Calculated properties

| crystal | case | theory | energy of mixing from HfZrSnSe6 and HfZrSnS6 as such sheets [meV/atom] |
|---|---|---|---|
| Hf1 S4 Se2 Sn1 Zr1 | sheet | optB88-vdW | -1.502 |